Formula, System, Method, Result
second intermediate in the aqueous cleavage of the B-N bond of B(NH2)2-NHB(NH2)2 (a cluster model of boron nitride) by HF2⁻, "3 further explicit waters, etchant at 1 mol/L, associative path; at this point: adduct", B3LYP-D4/C-PCM, B-N distance (bond to the leaving group) 1.593 Å; B-F distance (new bond) 1.439 Å; angle between the new bond and the bond to the leaving group 106 degrees
aqueous species B(NH2)2–NHB(NH2)2, "pre-attack state, target bond denoted by the dash", B3LYP-D4/C-PCM, B-N distance (bond to the leaving group) 1.448 Å